Computed values

When tricarbonyl(trimethylenemethane)ruthenium adsorbed on a full inhibitor layer of aniline (bound by aniline → C6H6N* + H*; 1.4 per nm²) on SiO<sub>2</sub> (amorphous, dried, strained exposed Si, 1.4 free OH/nm²) (lateral cell area: 1.45 nm²) is calculated with HSE06-D3(BJ)//r2SCAN+rVV10 (remark: not checked against measurements; one patch of a glass that a learned potential made; the slab has a lower form), the adsorption energy for molecular (undissociated) adsorption, negative if favourable is -0.74 eV. When a two-atom system of uncharged O and Cl in free space (lowest-energy electronic state found) is calculated with scalar-relativistic r2SCAN, the highest occupied molecular orbital energy at a separation of 0.35 Å is -3.95 eV, the highest occupied molecular orbital energy at a separation of 0.4 Å is -3.88 eV, the highest occupied molecular orbital energy at a separation of 0.45 Å is -3.90 eV, the highest occupied molecular orbital energy at a separation of 0.5 Å is -4.28 eV, the highest occupied molecular orbital energy at a separation of 0.6 Å is -4.80 eV and the highest occupied molecular orbital energy at a separation of 0.7 Å is -3.75 eV. When the Σ3 (771)/(113)[1-10] asymmetric tilt grain boundary in fcc Cu is calculated with r2SCAN + Landauer transport (remark: this method missed its lab check), the areal resistance is 0.0963 fΩ m², the mean probability of electron backscattering into the (771) grain for incidence from that grain is 11.3 %, the mean probability of electron backscattering into the (113) grain for incidence from that grain is 8.63 % and the Landauer G/A is 1.037 ×10¹⁵ S/m². We ran harmonic transition-state theory on rev-vdW-DF2 on conversion of surface-bound cyclo[CCCH(O)CHCHCH] to cyclo[CCCCH(O)CHCH] by O adatoms, with OH* as co-product, on Mo(321) (remark: this method missed its lab check on barriers) and found that its log10 of the forward rate coefficient in s⁻¹ per surface site at 200 °C, for unit coverages of the reactants is -5.6, its log10 of the forward rate coefficient in s⁻¹ per surface site at 300 °C, for unit coverages of the reactants is -2.4, its log10 of the forward rate coefficient in s⁻¹ per surface site at 400 °C, for unit coverages of the reactants is -0.1 and its lg(k<sub>rev</sub>/s⁻¹) at 300 °C, site-normalised, unit coverages is 3.8. We ran DFT (r2SCAN) on a Ga atom (bonded to 5 O; 3.60 Å from the defect) at an O vacancy (charge 0; the missing O was bonded to 3 In; nearest metals In at 1.9 Å, In at 2.1 Å, In at 2.4 Å, Ga at 3.3 Å and Ga at 3.6 Å) in low-density amorphous structure of InGaZnO<sub>4</sub> at 4.75 grams per cubic centimetre (remark: such values missed their lab check; a learned potential made the glass) and found that its quadrupole interaction constant C_Q of the ⁷¹Ga nucleus is 8.4 MHz and its EFG asymmetry parameter η is 0.84. When an isolated slab with 6 metal-atom layers built from bulk P21/c ZrO<sub>2</sub> in the (001) orientation (surface loading of 2 NH<sub>3</sub> for every 27 Å² of each face) is calculated with HSE06 on r2SCAN+rVV10 geometries (remark: not checked against measurements; sensitive to the arrangement of H; the k-mesh can miss a band edge), the ionisation potential averaged over the two faces is 5.09 eV. When adsorbed C<sub>2</sub>H<sub>2</sub> on Ru(10-11) is calculated with RPBE//rev-vdW-DF2 (remark: the same calculation in rev-vdW-DF2 missed its lab check on binding energies), the Gibbs free energy change on adsorption (harmonic) at 200 °C and 10 Pa is -1.40 eV, the Gibbs free energy change on adsorption (harmonic) at 300 °C and 10 Pa is -1.15 eV and the Gibbs free energy change on adsorption (harmonic) at 400 °C and 10 Pa is -0.89 eV. We ran r2SCAN+rVV10 on rev-vdW-DF2 geometries on an ordered monolayer of the sulfonic acid C6H6O3S (R-SO3H → RSO3* + H*, R = phenyl, H* on a surface anion) on bare m-HfO<sub>2</sub>(-111) surface (Γ = 4.58 molecules nm⁻², 2/cell) (remark: not checked against measurements) and found that its reaction energy per molecule relative to the uncoated surface and gas-phase molecules (negative = favorable) is -2.88 eV. When the reaction SiHCl* → SiH* + Cl* on Si-terminated tetragonal MoSi2(112) is calculated with r2SCAN+rVV10//rev-vdW-DF2 (remark: not checked against measurements; the surface itself rearranges), the reaction energy for separately adsorbed reactants and products is -0.39 eV. When an O atom (neighbours Ga at 1.88 Å (which has 4 O), In at 2.22 Å (6 O), Zn at 2.28 Å (5 O), In at 2.35 Å (6 O)) in amorphous phase of In-Ga-Zn-O with 4:1:1 cation stoichiometry (pristine, quenched model 3, 1 eV broadening, energies calibrated against the measured ZnO peak) is calculated with r2SCAN with a full core hole (remark: such values missed their lab check; a learned potential made the glass), the oxygen K-edge photoabsorption onset (defined by σ reaching 0.25 Mb) is 531.77 eV, the center of mass of the O K-edge XAS spectrum between 528 and 548 eV is 537.84 eV, the O K-edge NEXAFS peak position (1st of 3) is 533.9 eV, the O K-edge XAS peak position (peak 2 of 3) is 537.0 eV and the energy position of peak 3 of 3 in the O K-edge absorption spectrum is 542.3 eV. When reacted SiI4 (split into I2Si (on Ni and Si) and 2 × I (on Ni and Si)) on clean NiSi(010) (Pnma setting, b the shortest axis) (at a coverage of 0.89/nm²) is calculated with r2SCAN on r2SCAN+rVV10 geometries (remark: the thin slab distorts; the surface is metastable, as it has a lower form; other products may be lower), the work function (WF) of the surface with the adsorbed species is 4.50 eV. When gaseous LuH (name: lutetium monohydride) is calculated with ωB97M-V//ωB97X-D3(BJ), the multiplicity of the electronic ground state is 1. When the etch step (*Ge)SiF3 + HF(g) → *GeH + SiF4(g) (HF breaking the last Si-Ge back bond; once the site has reacted with 2 F2; Ge in place of two of the site's Si neighbours) on dimer-reconstructed Si(100)-(2×1) surface with each dimer atom capped by one F (lateral cell area of 1.18 nm²) is calculated with rev-vdW-DF2//r2SCAN+rVV10 (remark: not checked against measurements), the adsorption energy before reaction (negative if bound) is -0.24 eV. When the gas-phase dissociative ionization e⁻ + tBuSH → StBu⁺ (rearranged) + H + 2 e⁻ (parent molecule: tert-butanethiol) is calculated with CCSD(T)//ωB97X-D3(BJ) (remark: not checked against measurements), the thermochemical threshold at 0 K is 10.18 eV. We ran DFT (r2SCAN) on wurtzite AlN alloyed with Zn and Si at 8.33% and 8.33% of the cation sites, respectively ((0001) growth plane, +2% biaxial strain, disorder represented by a single quasi-random Al<sub>40</sub>Zn<sub>4</sub>Si<sub>4</sub>N<sub>48</sub> supercell) (remark: not checked against measurements) and found that its piezoelectrically stiffened longitudinal sound velocity along the c axis is 10.22 km/s. We ran DFT (r2SCAN) on a W<sub>Co</sub> center in CoSi (cobalt monosilicide) (P2<sub>1</sub>3) (remark: not checked against measurements) and found that its relative formation energy of W (most stable site = 0) under extreme Co-rich conditions, at which a native defect forms at no energy cost is 1.97 eV, its relative formation energy of W (most stable site = 0) under extreme Si-rich conditions, at which a native defect forms at no energy cost is 0.00 eV and its defect formation energy relative to the lowest-energy W site, with chemical potentials halfway between their extremes is 0.29 eV. When an O atom (bonded to 2 In and 1 Zn; 3.24 Å from the defect) at interstitial H (charge +1; as a hydroxyl; nearest metals Zn at 2.4 Å, In at 2.5 Å, Zn at 2.6 Å, In at 2.7 Å and Zn at 2.7 Å) in a-In-Zn-O (cation ratio In:Zn = 1:1) is calculated with DFT (r2SCAN) (remark: such values missed their lab check; a learned potential made the glass; includes a lasting rearrangement of the glass), the ¹⁷O quadrupolar coupling constant C_Q is 4.28 MHz and the EFG asymmetry parameter η is 0.43. We ran r2SCAN+rVV10//rev-vdW-DF2 on adsorbed TaF<sub>5</sub> on Si-terminated TaSi<sub>2</sub>(10-12) (remark: the same calculation in rev-vdW-DF2 missed its lab check on binding energies) and found that its Gibbs free energy change on adsorption (harmonic) at 200 °C and 10 Pa is 0.31 eV, its Gibbs free energy change on adsorption (harmonic) at 300 °C and 10 Pa is 0.55 eV and its Gibbs free energy change on adsorption (harmonic) at 400 °C and 10 Pa is 0.79 eV. When an added Co atom in a-HfSiO<sub>4</sub> (q = 0, cell-to-cell mean) is calculated with DFT (r2SCAN) (remark: not checked against measurements; a learned potential made the glass; charge or spin leaves the guest in some cells; an electronic state is unsure), the E<sub>m</sub> (10 Å, from lowest-energy site) is 1.34 eV. We ran optB88-vdW//rev-vdW-DF2 on *TiNI<sub>2</sub> → *TiNI + *I on the N/Ti-terminated TiN(100) facet (remark: this method puts whole depositions too far uphill) and found that its reaction energy for separately adsorbed reactants and products is 0.97 eV. We ran ωB97M-V//ωB97X-D3(BJ) on gaseous RuMeF (name: fluoro(methyl)ruthenium) (remark: not checked against measurements; a structure keeps a stray imaginary mode) and found that its adiabatic electron affinity is 1.86 eV and its vertical detachment energy of the anion is 1.90 eV. We ran hybrid DFT (HSE06) on a C<sub>Cd</sub> center in greenockite (cadmium sulfide) and found that its (+2/+1) CTL above the VBM is 1.07 eV, its (+2/+1) CTL below the CBM is 1.16 eV, its (+1/0) CTL above the VBM is 2.22 eV and its (+1/0) CTL below the CBM is 0.01 eV. When COOH* → CO<sub>2</sub>* + H* on the Sc/Si-terminated ScSi(010) surface (lattice constants c < a < b) is calculated with rev-vdW-DF2, the d(O–H) at the transition state for the bond being cleaved is 1.26 Å, the imaginary frequency of the transition state (magnitude, rigid slab) is 1390 cm-1, the net QTAIM charge on the adsorbate in the transition state is -1.19 e and the change in forward activation energy on including zero-point energy is -0.20 eV. We ran B3LYP-D4/C-PCM with 12 explicit outer waters on aqueous [TiO(C2H4NO2)(OH)2(H2O)]⁻ (octahedral, singlet, ligand bound by 1 amine N and 1 carboxyl O; ligand, in any protonation state: glycinate) and found that its mean Ti–O_carboxyl distance is 2.074 Å, its average bond distance between Ti and the amine N of the ligand is 2.273 Å, its d<sub>avg</sub>(Ti=O) is 1.688 Å, its d<sub>avg</sub>(Ti–OH) is 1.914 Å, its d<sub>avg</sub>(Ti–OH₂) is 2.640 Å and its number of solute–H···OH₂ hydrogen bonds to the outer waters is 6. When an O atom (bonded to 2 In, 1 Ga and 1 Zn at 1.87 to 2.50 Å) in amorphous phase of In-Ga-Zn-O with 1:3:6 cation stoichiometry (no defects, quench #4) is calculated with LAK on r2SCAN geometries (remark: such values missed their lab check; a learned potential made the glass), the ¹⁷O quadrupolar coupling constant C_Q is -3.43 MHz. When the reaction O-[C4H12NSi]* + WF6 → O-WF5* + [C4H12NSi]F at a full inhibitor layer of bis(dimethylamino)dimethylsilane (bound by SiMe2(NMe2)2 + H* → SiC4H12N* + C2H7N; 1.8 per nm²), less one molecule per cell, on amorphous Al<sub>2</sub>O<sub>3</sub> film surface with an areal OH density of 7.2/nm² (at a gas pressure of 10 Pa, in a 1.11 nm² simulation cell) is calculated with transition-state theory on rev-vdW-DF2//r2SCAN+rVV10 (remark: not checked against measurements; an unconfirmed saddle; one patch of a glass that a learned potential made; other bonds change too; the slab has a lower form; with estimated vibrations), the log10[k(400 °C)/s⁻¹] for the adsorbed precursor state reacting is 7.0. When N<sub>2</sub>H<sub>4</sub>(a) → 2 NH<sub>2</sub>(a) over Rh(111) is calculated with RPBE//rev-vdW-DF2, the activation energy from the adsorbed reactant is 0.33 eV and the energy of the activated complex relative to the reactant in the gas phase is -0.27 eV. We ran rev-vdW-DF2 on the (101) surface of ZrAl3 (I4/mmm) (outer planes as cut: Al/Al/Al/Al at depths of 0.0/0.5/1.0/1.5 Å, number 2 by rising energy of 2 such terminations, which differ deeper down, axes: 4.0 × 4.0 × 17.3 Å) (remark: not checked against measurements) and found that its γ<sub>surf</sub> (at mid-range chemical potentials) is 1.76 J m⁻², its γ<sub>surf</sub> (Al-poor limit) is 1.89 J m⁻² and its γ<sub>surf</sub> (Al-rich limit) is 1.64 J m⁻². We ran transition-state theory with Eckart tunneling on PW6B95-D3(BJ)//ωB97X-D3(BJ) on the gas-phase reaction MoO<sub>2</sub>Cl<sub>2</sub> + N<sub>2</sub>H<sub>4</sub> → MoO<sub>2</sub>(NH<sub>2</sub>NH)Cl + HCl (remark: the same calculation in ωB97M-V missed its lab check on rates) and found that its log10 k at 100 °C (high-pressure limit, k in cm³ molecule⁻¹ s⁻¹) is -18.4, its log10 k at 200 °C (high-pressure limit, k in cm³ molecule⁻¹ s⁻¹) is -17.6, its log10 k at 300 °C (high-pressure limit, k in cm³ molecule⁻¹ s⁻¹) is -17.1 and its log10 k at 400 °C (high-pressure limit, k in cm³ molecule⁻¹ s⁻¹) is -16.8. We ran rev-vdW-DF2//r2SCAN+rVV10 on the reaction AlCl3(g) → AlCl2* + Cl* (dissociative adsorption; AlCl2 goes to the N atom and Cl to the Al atom) at two bonded surface atoms (bare Al and bare N) on clean AlN (10-10) facet (1.23 nm² slab cell) (remark: r2SCAN+rVV10 missed its lab check on barriers) and found that its barrier height referenced to the adsorbed state is 0.24 eV, its apparent barrier referenced to separated reactants is -3.73 eV and its reverse barrier is 0.34 eV. When a Rh<sub>Si</sub> center in 4H-silicon carbide (4H structure, h site of the Si sublattice, defect charge +1, 1 × 10^20 defects per cm³, scattering by free carriers omitted, mean over directions) is calculated with r2SCAN + T-matrix and Boltzmann transport (remark: this method missed its lab check on dopants that give free carriers; the defect's scattering is probably a little low), the lattice thermal conductivity at 300 K with a boundary scattering length of 20 nm is 25.4 W m-1 K-1, the lattice thermal conductivity at 300 K with a boundary scattering length of 100 nm is 54.1 W m-1 K-1 and the lattice thermal conductivity at 300 K with a boundary scattering length of 1000 nm is 89.2 W m-1 K-1. We ran ωB97X-D3(BJ) on the product-side complex on the gas-phase silylation pathway from ZrF<sub>4</sub> + SiH<sub>4</sub> to Zr(SiH<sub>3</sub>)F<sub>3</sub> + HF (singlet state) and found that its d(H–F) for the bond formed by the reaction is 0.96 Å and its Mayer bond order (MBO) of the H–F bond created during the reaction is 0.83.